PtCo₂Fe₃ (P3̄m1, no. 164), lattice fixed to that of Fe₃Co₂Ni; LDA; net magnetization: 1.23 μB/atom
VNbO₄ (Cmmm, no. 65), +1.5% axial strain in the [001] direction; HSE06; net magnetization: 0.33 μB/atom